Calculated properties

| formula | system | functional | remark | result |
|---|---|---|---|---|
| surface reaction C2(ad) → 2 C(ad) on the (Al,Ir)-terminated IrAl(110) slab | - | optB88-vdW//rev-vdW-DF2 | the same calculation in rev-vdW-DF2 missed its lab check; the surface itself rearranges; only an estimate, as no saddle converged | forward activation barrier from the adsorbed reactant 2.31 eV |
| a regular Si-N bond near the interface of nitrided SiO2 on 4H-SiC(11-20) | 0.8 Å into the 4H-SiC from interface 1, total charge 0, reaction: Si-N + H2 → Si-H + H-N | HISS + transition-state theory with a kT/h prefactor | one path at one site in one model; not checked against measurements | lg(kf/s⁻¹), ZPE-corrected, at 125 °C -15.0; lg(kf/s⁻¹), ZPE-corrected, at 400 °C -3.3; zero-point-corrected log10 of the reverse reaction rate in s⁻¹ at 125 °C -0.2; zero-point-corrected log10 of the reverse reaction rate in s⁻¹ at 400 °C 5.4 |
| tricarbonyl(1,3-cyclohexadiene)ruthenium adsorbed on 4H-SiC(0001), with one OH on each top Si atom | undissociated, 1.02 molecules/nm² | ωB97M-V//r2SCAN+rVV10 | not checked against measurements; an idealized termination | binding energy to the surface (negative if bound) -0.66 eV |
| splitting of molecularly adsorbed N2 into 2 N adatoms on Al/Rh-terminated RhAl(110) | - | harmonic transition-state theory on r2SCAN+rVV10//rev-vdW-DF2 | the same calculation in rev-vdW-DF2 missed its lab check on barriers; a much lower path may exist | log₁₀ of the forward rate constant kf (s⁻¹) at 200 °C -22.8; log₁₀ of the forward rate constant kf (s⁻¹) at 300 °C -16.8; log₁₀ of the forward rate constant kf (s⁻¹) at 400 °C -12.6; log10 of the site-normalized backward rate constant in s⁻¹ at unit coverages, 300 °C -11.4; log10 of the reaction probability per incident gas molecule at 300 °C -26.8 |